DFT results

Within PBEsol, an In dopant on a Mg site in antiperovskite Co₃MgC (25% In) is found to have a density of states within about 0.4 eV of the Fermi level of 0.898 states/eV per atom, a spin polarisation near the Fermi level of -20.69 %, a net spin moment of the cell of 3.139 μB and a largest spin moment on one atom of 0.289 μB.
BaHfP2 (C2/m) was studied in vdW-DF3-opt1, where its density of states within about 0.4 eV of the Fermi level equals 0.217 states/eV per atom.
Within HSE06, Ga₂Ni₂Ca (I4/mmm) is found to have a density of states within about 0.4 eV of the Fermi level of 0.428 states/eV per atom.
Within r2SCAN, a neutral vacant Pd site (site 1 of 7) in Pd₁₃Pt₃ (Amm2) (32-atom cell) is found to have a density of states within about 0.4 eV of the Fermi level of 1.587 states/eV per atom.
Within r2SCAN, CoRh₅Mo₂ (Amm2) is found to have a density of states within about 0.4 eV of the Fermi level of 0.671 states/eV per atom, a spin polarisation near the Fermi level of 1.15 % and a largest spin moment on one atom of 1.642 μB.
Within r2SCAN+SOC, a Sb dopant on a Pb site in Pb₃CuHf₅ (P6₃/mcm) (1 in 12) is found to have a density of states within about 0.4 eV of the Fermi level of 0.671 states/eV per atom.
A neutral vacant Ru site (site 3 of 3) in IrRu₇Si₈ (Fmmm) (32-atom cell) was studied in PBEsol (remark: doubtful), where its density of states within about 0.4 eV of the Fermi level equals 0.198 states/eV per atom.
Within PBEsol, Nb₅Ta₂ (I4/mmm) is found to have a density of states within about 0.4 eV of the Fermi level of 1.381 states/eV per atom.